First-principles data

At the WC level, Pd2CuSn2 [P-3m1] shows a density of states within about 0.2 eV of the Fermi level of 0.275 states/eV per atom.
At the SevenNet-0 (machine-learned potential) level, Ba2O6TiZr [#225] shows a volume of 14.2 Å³ per atom.
According to hybrid DFT (HSE06), magnesium molybdate (MgMoO4) [#14] (remark: without LO-TO splitting) has a highest zone-center phonon frequency of 1042 cm⁻¹.
According to DFT-PBEsol, SrAcGaO4 [I4mm] (remark: without LO-TO splitting) has a highest zone-center phonon frequency of 614 cm⁻¹.